Simulation summary

Calculations on an O vacancy near the interface of HfO2/SiO2 on Si0.75Ge0.25(001) strained to Si (2.6 Å into the amorphous SiO2 from interface 1, the upper (001) face of Si0.75Ge0.25 against SiO2, total charge 0, reaction: among the atoms of Si-Si + a free H atom, a step that breaks Si-H and forms Si-Si and Si-H) with LC-ωPBE (remark: one path at one site in one model; not checked against measurements) yield an energy of the final state relative to the neutral site alone and a free H atom of -2.68 eV.